First-principles data

DFT-r2SCAN run on Zr2NbSi2 [Cmmm] finished: V/N = 17.6 Å3/atom